orthorhombic AgSbS (Pnma), silver-site palladium; the study of a defect (r²SCAN+rVV10, along one configuration coordinate); acceptor emission bandwidth at RT: 0.13 eV
rhombohedral Ag4Ca4BAs3S12 (R3), sulfur-site phosphorus; the study of a defect (r²SCAN, along one configuration coordinate); acceptor emission bandwidth at RT: 0.40 eV; Huang-Rhys factor of the defect: 15.1
monoclinic ZrHfSr2S6 (P2_1/c), sulfur-site phosphorus; the study of a defect (r²SCAN, along one configuration coordinate); acceptor emission bandwidth at RT: 0.38 eV; Huang-Rhys factor of the defect: 16.5
trigonal Mo4Zr3Hf3N6S8Br4F2 (P3), sulfur-site phosphorus; the study of a defect (r²SCAN+rVV10, along one configuration coordinate); acceptor emission bandwidth at RT: 0.25 eV; Huang-Rhys factor of the defect: 3.8